Calculated properties

With PBEsol, we obtain for BST50 (Pmm2, #25) a longest distance from Ba to its first shell of neighbours of 2.870 Å.